formula	symmetry	functional	calculated smallest direct gap [eV]
AlInO3	Cm	HSE06@PBE	3.733